DFT results

Formula; Space group; Case; Method; Remark; Result; lab value
SrMgO2; P4/nmm; -; AM05; -; conduction-band effective mass 0.56 m_e; -
Hg2MgZn3S6; Cm; sheared by +4.5% between the [001] and [010] axes; PET-OMat-S (machine-learned potential); without LO-TO splitting; highest-frequency Γ mode without LO–TO splitting 342 1/cm; -
AgCd2InO4; I-42m; -; LDA; -; calculated band gap 0.00 eV; -
Pb2CuS3; Immm; -; r2SCAN+SOC; -; E_f -0.37 eV atom⁻¹; -
V2MoRh; P4/mmm; -; HSE06; -; calculated band gap 0.00 eV; -
RbSe; P-6m2; -; r2SCAN; without LO-TO splitting; highest-frequency Γ mode without LO–TO splitting 247 1/cm; -
FeB-type hafnium monosilicide; -; -; PBEsol; -; E_f -0.90 eV atom⁻¹; formation enthalpy -142 kJ/mol (298 K)
AgTaS3; Cmcm; -; HSE06; doubtful: it includes the strain energy of another functional's geometry; E_f -0.77 eV atom⁻¹; -